1. CuF3 (R-3): r2SCAN+rVV10 formation energy -1.64 eV per atom
2. CPt4Ta3 (Ama2, No. 40): r2SCAN meta-GGA formation energy -0.71 eV per atom
3. GaNb2V (P42/mmc, No. 131): r2SCAN meta-GGA formation energy -0.20 eV per atom
4. Mo2Re2H3 (P3m1): r2SCAN meta-GGA formation energy 0.09 eV per atom